Simulation summary

G0W0@ωB97X-D3(BJ)//ωB97X-D3(BJ) run on gaseous AlS, name: aluminium monosulfide (remark: not checked against measurements) finished: negative of the energy of occupied level 1 relative to vacuum, counted from the highest, degenerate levels grouped = 9.4 eV, negative of the energy of occupied level 2 relative to vacuum, counted from the highest, degenerate levels grouped = 9.7 eV, negative of the energy of occupied level 3 relative to vacuum, counted from the highest, degenerate levels grouped = 11.5 eV, negative of the energy of occupied level 4 relative to vacuum, counted from the highest, degenerate levels grouped = 12.7 eV, negative of the energy of occupied level 5 relative to vacuum, counted from the highest, degenerate levels grouped = 19.9 eV, negative of the energy of occupied level 6 relative to vacuum, counted from the highest, degenerate levels grouped = 20.5 eV